Ge7C [P-43m] was studied in PBEsol, where its volume equals 20.0 Å³/atom.

Within MACE-MPA-0 (machine-learned potential), La2B4O8BrCl [P1] is found to have a volume of 14.3 Å³/atom.

Within PBEsol, SrBaRhO4 [I4mm] is found to have a volume of 14.2 Å³/atom.

Al2PAs [R3m] was studied in PBE, where its volume equals 22.2 Å³/atom.